DFT results

Calculations on rhombohedral Cd1 Hg2 Mn2 O5 (#160) with r2SCAN+rVV10 yield a N(E) within ~0.2 eV of EF of 0.169 states/eV per atom, a spin polarization ratio near the Fermi energy of 57.01 % and a largest atomic spin magnetic moment of 4.033 μB.